Calculated properties

Formula & Space group & Case & Functional & Remark & Result \\
\hline
interstitial O close to the interface of Al$_{2}$O$_{3}$ on the Ga-terminated (001) surface of GaAs & - & 8.1 Å into the GaAs from interface 2, the lower cation-terminated (001) face of GaAs against Al2O3, bonded to 1 As + 1 Ga at charge 0, bonded to 4 Ga at charge -2 & HSE & one site in one model & net magnetic moment (spin only) in charge state -2 0.00 Bohr magnetons; closest-neighbor bond length of the O atom, to Ga, charge state -2 2.036 Å; IAO partial charge on O (charge state -2) -0.80 e \\
hydrogen-covered AlN(000$\bar{1}$) & - & reaction NH2(g) + H* → NH3(g) (abstraction by a radical) at a surface N atom, H on three top atoms in four, 1.00 nm² cell & r²SCAN+rVV10 & - & change in outward dipole moment per cell from the initial surface to the transition state -0.11 e Å; difference in surface-normal dipole per cell, reacted surface without any gaseous product minus the step's starting surface (positive towards the vacuum) -0.10 e Å \\
aminated monoclinic HfO2(001), with 3.8 bridging NH2 and 3.8 bridging OH per nm² & - & recoil ejection of Hf from the surface, kick along the outward normal to the Hf atom, which has 5 Hf-O and 1 Hf-N bonds to the surface and lies 2.15 Å below the highest atom, 1.06 nm² cell at 0 K, one trajectory after a recoil of 12.29 eV & r²SCAN molecular dynamics & may be off, as the trajectory didn't conserve energy well & change in potential energy ΔU at t = 14.8 fs 1.89 eV; change in potential energy ΔU at t = 31.3 fs 3.91 eV; change in potential energy ΔU at t = 50.8 fs 5.76 eV; change in potential energy ΔU at t = 76.3 fs 7.40 eV; change in potential energy ΔU at t = 109.3 fs 8.40 eV; change in potential energy ΔU at t = 154.3 fs 8.75 eV \\
luzonite AlAs$_{4}$Ga$_{3}$ & P$\bar{4}$3m, no. 215 & Ni$_\text{Al}$, an ordered alloy & r²SCAN with HSE06 band edges & a charge may not be stable; this method missed its lab check & lower limit of the stable charge states -2 e \\
gaseous ScCl3(NMe3) & - & name: trichloro(trimethylamine)scandium & binary-encounter-Bethe (BEB) theory on Hartree-Fock orbitals with an ωB97M-V threshold & not checked against measurements & electron-impact total ionization cross section (TICS) at 100 eV 21.2 Å²; electron-impact total ionization cross section (TICS) at 200 eV 16.8 Å²; electron-impact total ionization cross section (TICS) at 500 eV 9.83 Å²; electron-impact total ionization cross section (TICS) at 1000 eV 5.95 Å² \\
sodium- and aluminum-codoped wurtzite ZnO, with 8.33% and 8.33% of cation sites occupied, respectively & - & stress-free, one quasi-random Zn40Na4Al4O48 cell, uniform polarization reversal through the layered hexagonal structure & DFT-LDA & not checked against measurements & ferroelectric switching energy barrier 74.4 meV per formula unit; reaction energy of polarization switching, E$_{final}$ − E$_{initial}$, without dopant rearrangement 3.3 meV per formula unit; half of the polarisation reversal 2P_s along the c-axis 86.6 μC/cm² \\
AlCTa$_{2}$ & P6$_{3}$/mmc, no. 194 & rhenium diffusion by exchange with a vacancy, on Al's site, paired with a vacancy of Al & r²SCAN & not checked against measurements; activation energies built on it missed their lab check & migration barrier within the (001) plane 1.46 eV; peak energy of the highest impurity–vacancy exchange step, measured from the most strongly bound impurity–vacancy pair 1.46 eV \\
HF-promoted Si–N hydrolysis of the silicon nitride model cluster Si(NHSiH$_{3}$)$_{3}$-NH$_{2}$ in water & - & 3 further explicit waters, etchant at 1 mol/L, an alternative to the lowest path found, associative path & ωB97M-V/C-PCM//B3LYP-D4 & this method missed its lab check; ωB97M-V's Si-N barriers are far below those from measured etch rates & activation free energy at 25 °C (largest rise from the reactants or any earlier minimum) 52.2 kJ/mol \\
gaseous HfCp(OMe) & - & name: (cyclopentadienyl)(methoxo)hafnium & binary-encounter-Bethe (BEB) theory on G0W0 levels//ωB97X-D3(BJ) & not checked against measurements; spin-contaminated & electron-impact total ionization cross section (TICS) at 50 eV 22.5 Å²; electron-impact total ionization cross section (TICS) at 70 eV 23.2 Å²; electron-impact total ionization cross section (TICS) at 100 eV 22.2 Å²; electron-impact total ionization cross section (TICS) at 200 eV 17.3 Å²; electron-impact total ionization cross section (TICS) at 500 eV 10.1 Å²; electron-impact total ionization cross section (TICS) at 1000 eV 6.09 Å² \\
amorphous HfSiO4 & - & reaction Si-O + NH3 → Si-NH2 + H-O of one molecule with one Si-O bond, lowest found in a search over such bonds & r²SCAN+rVV10 & barely checked against measurements; a learned potential made the glass; probably about 0.2 eV too low, to judge by coupled cluster on molecules; the search is unsure in glasses with a metal; the attacked bond doesn't fully break & transition state energy E$_{TS}$ (referenced to the free gas and pristine glass) -0.09 eV \\
p(2×2) asymmetric-dimer reconstruction of clean Ge(100) & - & Zn atom (bonded to 2 Ge of the surface) of the adsorbed product of the step ZnEt* → Zn* + Et* (earlier: ZnEt2 dissociates at its bond to Et), coverage 0.78 per nm² & HSE06 ΔSCF on r²SCAN+rVV10 geometries & its lab check passed, but had no case like this; its calibration, in a metal, may not carry over; the product may have lower forms & E$_{B}$(Zn 2p3/2) (adsorbate-free surface E$_{vac}$ = 0, calibrated to one experimental line) 1027.09 eV \\
zinc-blende InP & - & (N$_\text{P}$–S$_\text{P}$) defect complex, charge +1, atom: In with 1 N at 2.22 Å, 2 P at 2.56 Å and 1 S at 2.70 Å, 2.2 Å from the defect & r²SCAN ΔSCF & such values missed their lab check, which had only other elements; one k-point can split like atoms by about 0.3 eV & In 3d binding energy shift with respect to the pristine bulk 0.70 eV; initial-state contribution to the In 3d core-level shift relative to the perfect crystal 0.57 eV; final-state relaxation contribution to the In 3d BE shift from the perfect-lattice value 0.13 eV \\
HfN(100), Hf/N-terminated: cyclo[CCH$_{2}$CHCHCH]* → cyclo[CCHCHCHCH]* + H* & - & - & rev-vdW-DF2 & - & carbon-hydrogen distance in the activated complex (bond being broken) 1.44 Å; modulus of the imaginary harmonic frequency of the transition structure on a rigid slab 772 cm⁻¹; Q$_{ads}$^TS (Bader, net) -1.37 e; zero-point energy contribution to the forward activation barrier -0.09 eV \\
MgZnO2 (Pmc21) with Ga on 3.12% of the Mg sites (6.6×10²⁰ cm⁻³) & - & ordered alloy, periodic array of neutral dopants, at the undoped r2SCAN lattice, no spin-orbit coupling & LAK on r²SCAN geometries & not checked against measurements & no. of mobile electrons per dopant atom 1 \\
amorphous multicomponent oxide with In, Ga and Zn cations in a mole ratio of 1:1:2 & - & In atom (bonded to 6 O; 3.85 Å from the defect) at an O vacancy with one H 2.1 Å away (charge -1; as H on metal; the missing O was bonded to 2 Ga and 1 Zn; the metals nearest to the vacant site are Ga at 1.4 Å, Ga at 1.4 Å, Zn at 2.1 Å, In at 3.1 Å and Zn at 3.1 Å) & r²SCAN & not checked against measurements; a learned potential made the glass; metals trap two of the electrons, and in HSE06 such forms are almost never as stable as charge +1; without the cell's charged background, about 0.2 eV higher per unit of positive charge; with the core hole its sign may differ & initial-state In 1s core-level binding energy shift relative to the In average in the defect-free film -0.14 eV; initial-state ΔBE(In 1s) vs. the same atom without the defect -0.41 eV \\
NiSi$_{2}$ & Fm$\bar{3}$m, no. 225 & F$_\text{i}$, under 1 bar of F2, if no compound forms & PBEsol on rescaled r²SCAN geometries & not checked against measurements; beyond the dilute limit, so only a formal value & common logarithm of the equilibrium F-to-host atom ratio in solid solution at 100 °C 2.9; common logarithm of the equilibrium F-to-host atom ratio in solid solution at 400 °C -0.3; common logarithm of the equilibrium F-to-host atom ratio in solid solution at 800 °C -1.7 \\
Si$_{3}$Ge (space group P-4m2) in which C replaces 0.521% of the Si atoms (1.9×10²⁰ cm⁻³) & - & ordered alloy, periodic array of neutral dopants, site beside 4 Si, at the undoped r2SCAN lattice, site symmetry -42m, no spin-orbit coupling & TASK on r²SCAN geometries & not checked against measurements; another form is close in energy, and other methods may prefer it & scattering potential of the dopant for conduction electrons (product of cell volume and r.m.s. matrix element, wave vector change 0.40 Å⁻¹, 0.20 eV from the band edge) 39 eV Å³ \\
CW$_{2}$ & P$\bar{3}$1m, no. 162 & F$_\text{i}$, most stable site, F next to 8 C and 6 W & r²SCAN & rough, from a coarse k-mesh & Ω$_{rel}$ 7.3 Å^3 \\
gaseous Y(NH2)(OEt)2⁺ & - & doublet, cation of: amidodiethoxoyttrium & ωB97X-D3(BJ) & - & Y–N distance 2.469 Å; distance between the central Y atom and a coordinating O atom 1.962 Å; smallest angle between Y–N and Y–O bonds at the same Y atom 101 degrees; ∠(N–Y–O)_max 102 degrees; θ_O-Y-O 118 degrees \\
CuAu-I ordered InGaAs2 & P-4m2 & Si on Ga's site, In and Ga in alternate (001) planes (the real alloy is mostly random), charge +1, D2d symmetry, local vibrational mode: the 2nd highest of 2 & r²SCAN & - & ²⁸Si→³⁰Si isotope shift of the harmonic frequency for the defect's Si atom -9.5 cm⁻¹ \\
the reaction SiH3N(CH3)2* → SiH2N(CH3)2* + H* on Co/Si-terminated CoSi(100) precovered with 1.9 (Cp) per nm² & - & 1.56 nm² cell & optB88-vdW//rev-vdW-DF2 & the same calculation in rev-vdW-DF2 missed its lab check on clean surfaces' barriers & apparent activation energy relative to the gas-phase reactant -1.77 eV \\
rutile MgF2 & P42/mnm & C on Mg's site & HSE & - & r$_{min}$(C–F), charge state q = -1 1.21 Å; off-center distance of the C dopant, charge state -1 1.65 Å; r$_{min}$(C–F), charge state q = -2 1.30 Å; off-center distance of the C dopant, charge state -2 1.78 Å \\
H$_{3}$PO$_{4}$-mediated Zr–O bond scission in the ZrO$_{2}$ model cluster Zr(OH)$_{3}$-OZr(OH)$_{3}$ in water & - & no further explicit waters, etchant at 1 mol/L, a path on which the metal first binds the new group & PBE0-D3(BJ)/SMD//B3LYP-D4 & this method missed its lab check; the change with temperature is unreliable; the metal has fewer neighbors than in many solids, so may react far more easily than its film; the metal may hold too few waters; ωB97M-V's barriers on metals are below measured ones; forms with a further bridge, which can be much lower, were left out & log₁₀(k$_{TST}$/s⁻¹) per bond (80 °C, [etchant] = 1 M) 5.1; log₁₀(k$_{TST}$/s⁻¹) per bond (160 °C, [etchant] = 1 M) 6.4 \\
Sb adatom at a close-packed Ag(100) step & - & - & r²SCAN+rVV10 & - & distance to the closest Ag atom at the foot of the step 2.80 Å; q$_{B}$ at the foot of the step -0.04 e; Hirshfeld spin moment, absolute value, at the step's foot 0.00 Bohr magnetons \\